DFT results

formula  symmetry  functional  result
V5As4  I4/m  r²SCAN  principal component of the electric field gradient at the arsenic site -9.28 ×10²¹ V/m²; arsenic electric field gradient (EFG) asymmetry parameter 0.00; size of the As NMR quadrupolar coupling CQ 69.7 MHz; highest zero-field quadrupole resonance frequency of the As nuclei 34.9 MHz
LaYMg14  P-6m2  r²SCAN  principal component of the electric field gradient at the lanthanum site 4.74 ×10²¹ V/m²; lanthanum electric field gradient (EFG) asymmetry parameter 0.00; size of the La NMR quadrupolar coupling CQ 23.6 MHz; highest zero-field quadrupole resonance frequency of the La nuclei 5.06 MHz; principal component of the electric field gradient at the yttrium site 3.50 ×10²¹ V/m²; yttrium electric field gradient (EFG) asymmetry parameter 0.00
InAlO3  Pnma  r²SCAN  principal component of the electric field gradient at the indium site -8.12 ×10²¹ V/m²; indium electric field gradient (EFG) asymmetry parameter 0.55; size of the In NMR quadrupolar coupling CQ 152 MHz; highest zero-field quadrupole resonance frequency of the In nuclei 24.6 MHz; principal component of the electric field gradient at the aluminum site 0.69 ×10²¹ V/m²; aluminum electric field gradient (EFG) asymmetry parameter 0.24
Mn3Sn2Se2  R-3m  r²SCAN  principal component of the electric field gradient at the manganese site -4.33 ×10²¹ V/m²; manganese electric field gradient (EFG) asymmetry parameter 0.11; size of the Mn NMR quadrupolar coupling CQ 34.5 MHz; highest zero-field quadrupole resonance frequency of the Mn nuclei 10.3 MHz; principal component of the electric field gradient at the selenium site 2.78 ×10²¹ V/m²; selenium electric field gradient (EFG) asymmetry parameter 0.69
SrAs2O6  P63/mcm  r²SCAN  principal component of the electric field gradient at the strontium site -9.03 ×10²¹ V/m²; strontium electric field gradient (EFG) asymmetry parameter 0.00; size of the Sr NMR quadrupolar coupling CQ 66.6 MHz; highest zero-field quadrupole resonance frequency of the Sr nuclei 11.1 MHz; principal component of the electric field gradient at the arsenic site 1.01 ×10²¹ V/m²; arsenic electric field gradient (EFG) asymmetry parameter 0.00
Rb3Pa2Se5Cl2  I4/mmm  r2SCAN+rVV10  principal component of the electric field gradient at the chlorine site 3.36 ×10²¹ V/m²; chlorine electric field gradient (EFG) asymmetry parameter 0.00; size of the Cl NMR quadrupolar coupling CQ 6.64 MHz; highest zero-field quadrupole resonance frequency of the Cl nuclei 3.32 MHz
CuGa2Se3Cl  Cm  r2SCAN+rVV10  principal component of the electric field gradient at the copper site 1.90 ×10²¹ V/m²; copper electric field gradient (EFG) asymmetry parameter 0.90; size of the Cu NMR quadrupolar coupling CQ 10.1 MHz; highest zero-field quadrupole resonance frequency of the Cu nuclei 5.69 MHz; principal component of the electric field gradient at the chlorine site 15.9 ×10²¹ V/m²; chlorine electric field gradient (EFG) asymmetry parameter 0.58
Mn3RhSe6  R3  r²SCAN  principal component of the electric field gradient at the rhodium site -0.52 ×10²¹ V/m²; rhodium electric field gradient (EFG) asymmetry parameter 0.00
La2Al3Sn  Pmm2  r²SCAN  principal component of the electric field gradient at the tin site -5.32 ×10²¹ V/m²; tin electric field gradient (EFG) asymmetry parameter 0.01
Sc4Ag3In2  C2/m  r²SCAN  principal component of the electric field gradient at the indium site -8.16 ×10²¹ V/m²; indium electric field gradient (EFG) asymmetry parameter 0.71; size of the In NMR quadrupolar coupling CQ 152 MHz; highest zero-field quadrupole resonance frequency of the In nuclei 24.3 MHz
ZrMn5Al7  Cm  r²SCAN  principal component of the electric field gradient at the zirconium site 2.07 ×10²¹ V/m²; zirconium electric field gradient (EFG) asymmetry parameter 0.62; size of the Zr NMR quadrupolar coupling CQ 8.82 MHz; highest zero-field quadrupole resonance frequency of the Zr nuclei 2.49 MHz
PtAuIn4  P4/mmm  r²SCAN  principal component of the electric field gradient at the indium site -4.63 ×10²¹ V/m²; indium electric field gradient (EFG) asymmetry parameter 0.84; size of the In NMR quadrupolar coupling CQ 86.4 MHz; highest zero-field quadrupole resonance frequency of the In nuclei 13.5 MHz
Rb2BaSnTe4  I-42m  r2SCAN+rVV10  principal component of the electric field gradient at the rubidium site -4.25 ×10²¹ V/m²; rubidium electric field gradient (EFG) asymmetry parameter 0.13; size of the Rb NMR quadrupolar coupling CQ 13.7 MHz; highest zero-field quadrupole resonance frequency of the Rb nuclei 6.88 MHz; principal component of the electric field gradient at the barium site -9.70 ×10²¹ V/m²; barium electric field gradient (EFG) asymmetry parameter 0.00
RbIrCdIn2  P4/mmm  r²SCAN  principal component of the electric field gradient at the rubidium site 0.30 ×10²¹ V/m²; rubidium electric field gradient (EFG) asymmetry parameter 0.00; size of the Rb NMR quadrupolar coupling CQ 0.981 MHz; highest zero-field quadrupole resonance frequency of the Rb nuclei 0.490 MHz; principal component of the electric field gradient at the cadmium site -32.2 ×10²¹ V/m²; cadmium electric field gradient (EFG) asymmetry parameter 0.00
Hf4CoRh3  I4/mmm  r²SCAN  principal component of the electric field gradient at the hafnium site 1.46 ×10²¹ V/m²; hafnium electric field gradient (EFG) asymmetry parameter 0.95; size of the Hf NMR quadrupolar coupling CQ 119 MHz; highest zero-field quadrupole resonance frequency of the Hf nuclei 23.0 MHz; principal component of the electric field gradient at the cobalt site -0.57 ×10²¹ V/m²; cobalt electric field gradient (EFG) asymmetry parameter 0.18
C12H14N2O3S  P-1  r2SCAN+rVV10  principal component of the electric field gradient at the sulfur site 20.8 ×10²¹ V/m²; sulfur electric field gradient (EFG) asymmetry parameter 0.75; size of the S NMR quadrupolar coupling CQ 34.9 MHz; highest zero-field quadrupole resonance frequency of the S nuclei 19.0 MHz
C7H5BrO2  P21/c  r2SCAN+rVV10  principal component of the electric field gradient at the bromine site 75.0 ×10²¹ V/m²; bromine electric field gradient (EFG) asymmetry parameter 0.11; size of the Br NMR quadrupolar coupling CQ 560 MHz; highest zero-field quadrupole resonance frequency of the Br nuclei 280 MHz
V5Mo4Mn  P4/mmm  r²SCAN  principal component of the electric field gradient at the manganese site -2.64 ×10²¹ V/m²; manganese electric field gradient (EFG) asymmetry parameter 0.00; size of the Mn NMR quadrupolar coupling CQ 21.1 MHz; highest zero-field quadrupole resonance frequency of the Mn nuclei 6.33 MHz
Ca2Ta2VO8  C2/c  r2SCAN+U  principal component of the electric field gradient at the calcium site 4.39 ×10²¹ V/m²; calcium electric field gradient (EFG) asymmetry parameter 0.74; size of the Ca NMR quadrupolar coupling CQ 4.33 MHz; highest zero-field quadrupole resonance frequency of the Ca nuclei 0.873 MHz; principal component of the electric field gradient at the tantalum site 6.53 ×10²¹ V/m²; tantalum electric field gradient (EFG) asymmetry parameter 0.64
Ca3Pt3Tl2Pb  Amm2  r²SCAN  principal component of the electric field gradient at the thallium site -7.10 ×10²¹ V/m²; thallium electric field gradient (EFG) asymmetry parameter 0.17; principal component of the electric field gradient at the lead site -9.96 ×10²¹ V/m²; lead electric field gradient (EFG) asymmetry parameter 0.71
Hf2AlSi  P21/m  r²SCAN  principal component of the electric field gradient at the aluminum site 1.23 ×10²¹ V/m²; aluminum electric field gradient (EFG) asymmetry parameter 0.68; size of the Al NMR quadrupolar coupling CQ 4.35 MHz; highest zero-field quadrupole resonance frequency of the Al nuclei 1.21 MHz; principal component of the electric field gradient at the silicon site 0.65 ×10²¹ V/m²; silicon electric field gradient (EFG) asymmetry parameter 0.20
Pt3Ag  R-3m  r²SCAN  principal component of the electric field gradient at the silver site -4.57 ×10²¹ V/m²; silver electric field gradient (EFG) asymmetry parameter 0.00
CsAsSe3  P21  r2SCAN+rVV10  principal component of the electric field gradient at the cesium site -1.91 ×10²¹ V/m²; cesium electric field gradient (EFG) asymmetry parameter 0.30; size of the Cs NMR quadrupolar coupling CQ 0.158 MHz; highest zero-field quadrupole resonance frequency of the Cs nuclei 0.034 MHz; principal component of the electric field gradient at the arsenic site -20.4 ×10²¹ V/m²; arsenic electric field gradient (EFG) asymmetry parameter 0.30
CaSnS3  P21/c  r2SCAN+rVV10  principal component of the electric field gradient at the calcium site 1.74 ×10²¹ V/m²; calcium electric field gradient (EFG) asymmetry parameter 0.33; size of the Ca NMR quadrupolar coupling CQ 1.71 MHz; highest zero-field quadrupole resonance frequency of the Ca nuclei 0.363 MHz; principal component of the electric field gradient at the tin site -11.3 ×10²¹ V/m²; tin electric field gradient (EFG) asymmetry parameter 0.37
C12H8Cl2MnN4  P21/c  r2SCAN+rVV10  principal component of the electric field gradient at the manganese site -1.72 ×10²¹ V/m²; manganese electric field gradient (EFG) asymmetry parameter 0.49; size of the Mn NMR quadrupolar coupling CQ 13.7 MHz; highest zero-field quadrupole resonance frequency of the Mn nuclei 3.95 MHz; principal component of the electric field gradient at the chlorine site -5.11 ×10²¹ V/m²; chlorine electric field gradient (EFG) asymmetry parameter 0.36
Li4GaOsO6  C2  r²SCAN  principal component of the electric field gradient at the gallium site 0.80 ×10²¹ V/m²; gallium electric field gradient (EFG) asymmetry parameter 0.33; size of the Ga NMR quadrupolar coupling CQ 3.31 MHz; highest zero-field quadrupole resonance frequency of the Ga nuclei 1.68 MHz
RbSH  P21/m  r2SCAN+rVV10  principal component of the electric field gradient at the rubidium site 0.93 ×10²¹ V/m²; rubidium electric field gradient (EFG) asymmetry parameter 0.24; size of the Rb NMR quadrupolar coupling CQ 3.01 MHz; highest zero-field quadrupole resonance frequency of the Rb nuclei 1.52 MHz; principal component of the electric field gradient at the hydrogen site 2.29 ×10²¹ V/m²; hydrogen electric field gradient (EFG) asymmetry parameter 0.01
TiSn2Se6  C2/m  r2SCAN+rVV10  principal component of the electric field gradient at the titanium site -1.20 ×10²¹ V/m²; titanium electric field gradient (EFG) asymmetry parameter 0.45; size of the Ti NMR quadrupolar coupling CQ 7.15 MHz; highest zero-field quadrupole resonance frequency of the Ti nuclei 1.50 MHz; principal component of the electric field gradient at the tin site 3.70 ×10²¹ V/m²; tin electric field gradient (EFG) asymmetry parameter 0.19
LaRh2Ga  Pmmn  r²SCAN  principal component of the electric field gradient at the lanthanum site 11.8 ×10²¹ V/m²; lanthanum electric field gradient (EFG) asymmetry parameter 0.83; size of the La NMR quadrupolar coupling CQ 58.7 MHz; highest zero-field quadrupole resonance frequency of the La nuclei 11.7 MHz; principal component of the electric field gradient at the rhodium site -5.64 ×10²¹ V/m²; rhodium electric field gradient (EFG) asymmetry parameter 0.85
Na2CuVF7  Pnma  r2SCAN+U  principal component of the electric field gradient at the copper site -22.4 ×10²¹ V/m²; copper electric field gradient (EFG) asymmetry parameter 0.06; size of the Cu NMR quadrupolar coupling CQ 119 MHz; highest zero-field quadrupole resonance frequency of the Cu nuclei 59.7 MHz; principal component of the electric field gradient at the vanadium site -8.66 ×10²¹ V/m²; vanadium electric field gradient (EFG) asymmetry parameter 0.68
ReBrCl6  C2/c  r2SCAN+rVV10  principal component of the electric field gradient at the rhenium site 3.40 ×10²¹ V/m²; rhenium electric field gradient (EFG) asymmetry parameter 0.69; size of the Re NMR quadrupolar coupling CQ 159 MHz; highest zero-field quadrupole resonance frequency of the Re nuclei 44.3 MHz; principal component of the electric field gradient at the bromine site 129 ×10²¹ V/m²; bromine electric field gradient (EFG) asymmetry parameter 0.01
CrMn2Ru5  Cm  r²SCAN  principal component of the electric field gradient at the chromium site 0.62 ×10²¹ V/m²; chromium electric field gradient (EFG) asymmetry parameter 0.57; size of the Cr NMR quadrupolar coupling CQ 2.24 MHz; highest zero-field quadrupole resonance frequency of the Cr nuclei 1.18 MHz